{"compound": "zinc-blende GaP", "space_group": "F4̄3m, no. 216", "system": "titanium atom occupying a gallium lattice site, charge 0, spin 1/2, about D2 symmetry, nucleus: P with 4 Ga at 2.35 to 2.36 Å, 5.97 Å from the atom with the most spin, mean of 4 alike", "method": "r²SCAN on HSE06 geometries", "remark": "the isotropic part lacks core polarization", "A_iso(³¹P) [MHz]": 5.55, "³¹P dipolar HFC A_dip (A∥ = A_iso + 2A_dip) [MHz]": 0.66}